rock-salt MgO, sodium on the magnesium site complexed with nitrogen on the oxygen site, charge +1, spin 1/2, about Cs symmetry, nucleus: Mg with 6 O at 2.04 to 2.26 Å, 3.01 Å from the atom with the most spin, mean of 2 alike / r²SCAN on HSE06 geometries (remark: this charge is never the stable one) / ²⁵Mg nuclear quadrupole coupling constant 5.45 MHz / Voronoi spin population of the atom 0.005 electrons